DFT results

Task: estimate the r2SCAN+U result for MgMnNiO4 (#91) (element: Mg).
Answer: theoretical band gap after complete Mg removal 1.86 eV